Simulation summary

Crystal; Method; Remark; log10(k1/s⁻¹), forward step, T = 200 °C; log10(k1/s⁻¹), forward step, T = 300 °C; log10(k1/s⁻¹), forward step, T = 400 °C; log10(k_rev/s⁻¹) at 300 °C, per site at unit coverages; log10 of the reactive sticking coefficient at 300 °C
dissociation step AlH₂(N(CH₃)₂)(ad) → AlH₂(ad) + N(CH₃)₂(ad) on the Al-terminated Al₃Ta(110) slab; harmonic transition-state theory on optB88-vdW//rev-vdW-DF2; the same calculation in rev-vdW-DF2 missed its lab check on barriers; 3.0; 4.8; 6.1; 9.2; 0.0